We ran r²SCAN+rVV10 on a top Hf atom (originally bonded to 4 O and 3 Cl) carrying 1 CO on chlorinated m-HfO2(-111) with 9.2 Cl/nm² (periodic surface cell, 1.31 nm² in area) (remark: includes the strain of a crowded layer) and found that its Bader net atomic charge (NAC) of Hf is 2.47 e, its sum of the Bader charges of the ligands is 0.01 e, its displacement of the Hf atom toward the vacuum is 3.61 Å, its shortest Hf–surface bond length is 2.42 Å and its remaining surface coordination of the Hf atom, ligands excluded is 3. We ran r2SCAN on a Ga atom (bonded to 5 O; 3.95 Å from the defect) at an O vacancy (charge 0; the missing O was bonded to 1 In, 1 Ga and 2 Zn; nearest metals Zn at 1.7 Å, Ga at 1.8 Å, Zn at 2.3 Å, In at 2.4 Å and Zn at 2.9 Å) in a-InGaZnO4 (cooling rate 3 K/ps) (remark: such values missed their lab check; a learned potential made the glass) and found that its nuclear quadrupole coupling constant C_Q of ⁷¹Ga is -13.4 MHz and its electric-field-gradient (EFG) asymmetry η is 0.38. When the etch step (*O)2SiF2 + CH3F(g) → (*O)SiF3 + *OCH3 (CH3F breaking the Si-O back bond) on α-quartz SiO2(0001) slab at a geminal hydroxyl coverage of 9.7 OH/nm² (simulation box with 1.44 nm² in-plane area) is calculated with HSE06-D3(BJ)//r²SCAN+rVV10, the calculated E_gap (thin slab, incl. surface states, before reaction) is 7.41 eV, the E_HOMO − E_vac of the slab before reaction is -9.11 eV, the pre-reaction lowest unoccupied energy level of the slab with respect to vacuum is -1.70 eV and the calculated HOMO–LUMO gap of the thin slab with the reaction products adsorbed, including surface states is 7.21 eV. When thermal ALD of Ru on Ru(0001) from Ru(tmm)(CO)3, then CH3CH2OH (doses: 10 Pa for 2 s then 100 Pa for 10 s, with 5 s purges, tmm: trimethylenemethane) is calculated with a mean-field microkinetic model on rev-vdW-DF2 (worse than guessing on published processes) (remark: this model missed its lab check; the model has no sink for the precursor's carbon, so any that stays limits growth; no growth of Ru, with solid C favoured; that may be false, as this functional puts deposition too far uphill; not yet steady), the net areal density of Ru atoms added per cycle at 300 °C is 0.033 atoms/nm². When the etch step *AlCl2 + HCl(g) → *AlCl2-Cl + H (on 1 O) (HCl splitting its H-Cl bond; once the site has reacted with 2 HCl) on adsorbate-free α-Al2O3(0001) (periodic surface cell, 1.37 nm² in area) is calculated with ωB97M-V//r²SCAN+rVV10 (remark: not checked against measurements; other bonds change too), the reaction energy relative to the separated reactants is -2.64 eV. We ran transition-state theory on optB88-vdW//r²SCAN+rVV10 on the reaction MoO2Cl2 → MoO2Cl* + Cl* at a full inhibitor layer of chlorotrimethylsilane (bound by SiMe3Cl → SiC3H9* + Cl*; 2.0 per nm²) on clean Mo(110) (10 Pa gas pressure, 1.54 nm² cell) (remark: not checked against measurements; an unconfirmed saddle; the inhibitors move aside, over an unknown barrier; the product can fall back, so it assumes a further step that takes 1 s; with estimated vibrations) and found that its log₁₀ of the net reaction rate per surface site (s⁻¹) at 250 °C, side reactions ignored is 2.8, its log₁₀ of the net reaction rate per surface site (s⁻¹) at 400 °C, side reactions ignored is 2.2 and its log₁₀ of the net reaction rate per surface site (s⁻¹) at 550 °C, side reactions ignored is 1.8. When interstitial C next to interstitial H in diamond cubic Si [Fd-3m] (net spin 1 μB at charge 0 and 0 μB at charge -1) is calculated with HISS (remark: such barriers missed their lab check, and real ones can be far lower), the ΔEb for electron capture, q = 0 (classical, from potential energy curves along the configuration coordinate) is 0.05 eV, the nonradiative electron capture barrier in the Marcus approximation, charge state 0 before capture is 0.05 eV and the Marcus barrier for valence-band hole capture by the -1 charge state is 1.53 eV.